{"formula": "Ruddlesden-Popper Sr2IrO4", "xc": "r2SCAN", "Vzz at the Sr nucleus [×10²¹ V/m²]": 6.51, "η of the EFG at Sr": 0.99, "Sr quadrupolar coupling magnitude [MHz]": 48.0, "highest Sr NQR frequency [MHz]": 7.32}
{"formula": "La3CoSn", "sg": "Pm-3m", "xc": "r2SCAN", "density of states at the Fermi level with spin-orbit coupling [per eV per atom]": 0.67}